compound & case & theory & remark & barrier of the easiest single hop [eV] & solution energy at the easiest hop's saddle (against bulk Cu) [eV] \\
\hline
Cu interstitial in a-W$_{4}$N & relaxed from the largest voids, mean over sites & r²SCAN & this method missed its lab check; a learned potential made the glass; the glass settled further at some sites; single hops understate the barrier to diffusion & 1.59 & 2.80 \\